Simulation summary

compound; system; functional; remark; stable charge with the Fermi level at the VBM of Al0.25Ga0.75N [e]; stable charge with the Fermi level at the CBM of Al0.25Ga0.75N [e]
•N≡Ga3 dangling bond with an added F, near the interface of Si3N4 on polar-face Al0.25Ga0.75N; at a depth of 1.0 Å in Al0.25Ga0.75N, measured from interface 2 between its N face (000-1) and Si3N4; HISS; "one site in one model; shallow levels aren't counted; a lower structure may be missing; the passivant doesn't stay bonded at the defect; the defect moves or rebonds away from this site; a nearby site is lower; a lower state of another sort isn't counted; its depth differs with its charge"; 0.00; -2
N_O defect near the interface of SiO2 with the polar faces of Al0.25Ga0.75N; 2.1 Å on the SiO2 side of interface 2 (N-face Al0.25Ga0.75N(000-1)/a-SiO2), 1 Ga + 1 Si coordinated site; r²SCAN; "one site in one model; shallow levels aren't counted"; 2; -1